| Crystal | Space group | System | Functional | Remark | Result |
|---|---|---|---|---|---|
| Mg2Cu2SiGeO8 | Imm2, orthorhombic | under biaxial strain of +2.4% in the (100) plane | DFT (PBEsol) | doubtful | energy relative to the unstrained cell 10.75 meV/atom |
| cadmium zinc oxide CdZnO2 | P-4m2, tetragonal | - | PET-OMAD-S (machine-learned potential) | - | volume 14 Å³ per atom |